Calculated properties

Formula; Space group; Functional; Remark; Result
NaIn₅Se₈; F-43m, #216; HSE06; -; "computed minimum direct energy gap 0.49 eV; computed E_gap with SO coupling 0.39 eV"
double perovskite Ba₂YBiO₆; -; HSE06; -; computed minimum direct energy gap 3.86 eV
Mg4N2S; Pnma; HSE06; -; computed minimum direct energy gap 3.10 eV
LiCuCdGeS₄; I-4, #82; HSEsol; -; "computed minimum direct energy gap 2.56 eV; computed E_gap with SO coupling 2.55 eV; mass density 3.94 g/cm³; E_compound − E_competing phases 5 meV per atom"
Ho₃Sb₅O₁₂; I-43m, #217; HSE06; 4f levels left out; computed minimum direct energy gap 4.25 eV
Zr3O3N2; P-1; r²SCAN; -; computed minimum direct energy gap 3.19 eV
delta-Y₂Si₂O₇; Pnma, #62; HSE06; -; "computed minimum direct energy gap 7.02 eV; computed E_gap with SO coupling 7.02 eV"
BiMgSbO₆; P4₂nm, #102; HSE06; -; "computed minimum direct energy gap 1.96 eV; computed E_gap with SO coupling 2.00 eV; mass density 7.03 g/cm³; E_compound − E_competing phases 41 meV per atom"